* Ru(0001) + 7.9 O/nm² (adsorbed on the bare surface), removal of one surface atom as RuO3(g), 0.76 nm² cell: RPBE//r2SCAN+rVV10 (remark: not checked against measurements; an upper bound) removal energy (at the easiest site found, with any ligands taken from the surface) 6.14 eV
* gas-phase dissociative electron attachment e⁻ + ReO2(OMe) → ReO2 + OCH3⁻: CCSD(T)//ωB97X-D3(BJ) (remark: not checked against measurements; some of this molecule's thresholds have a large triples correction) thermochemical threshold energy at 0 K 3.34 eV